First-principles data

## Sc5PdAl4 in P4/mmm
DFT (PBEsol) results
mean atomic volume: 18.5 Å³/atom

## GeAs4STe6 in P-3m1, +1% biaxial strain in the (0001) plane
r2SCAN+rVV10 results
mean atomic volume: 27.0 Å³/atom

## GeSiC in Ima2, #46, at p = 4.5 GPa
DFT (PBEsol) results
mean atomic volume: 12.9 Å³/atom

## Zr3Hf2TiGe2P in Amm2, Amm2 order with 67% unlike pairs
DFT (PBEsol) results
mean atomic volume: 18.2 Å³/atom

## AgCo₄Ti₅ in P4/mmm, #123, +0.5% strain applied along the [110] axis
DFT (PBEsol) results
mean atomic volume: 13.4 Å³/atom

## ordered In₀.₅Ga₀.₂₅Al₀.₂₅N in Amm2, #38, +0.5% strain applied along the [100] axis
DFT (PBEsol) results
mean atomic volume: 13.1 Å³/atom

## FeLiS₂ in I4̄2d, #122
DFT (PBEsol) results
mean atomic volume: 18.9 Å³/atom

## Al₅FeHf in P4/mmm, #123, at p = 2.5 GPa
r2SCAN meta-GGA results
mean atomic volume: 15.5 Å³/atom